Computed values

* triclinic ordered AgAl0.5Ga0.5ClBr3 (P1): HSE06 ΔH_mix relative to AgGaClBr3 (P1) and AgAlClBr3 (P1) -0.037 meV per atom